Formula, Symmetry, Functional, Computed band gap [eV]
Y4In2Se7, P21/m, HSE06 hybrid DFT, 1.11